Computed values

crystal  space group  functional  remark  result
AsOYZn  P4/nmm  MACE-MPA-0 (machine-learned potential)  -  C44 24.34 GPa; Poisson's ratio (Voigt–Reuss–Hill average) 0.317; polycrystalline P-wave velocity 4.883 km/s; polycrystalline shear wave velocity 2.526 km/s; Debye temperature derived from elastic moduli 325.1 K
NaTlMnH6  F-43m  DFT-PBEsol  not the ground state  minimum optical phonon frequency ω_min at the Γ point (imaginary modes negative) -215.0 cm^-1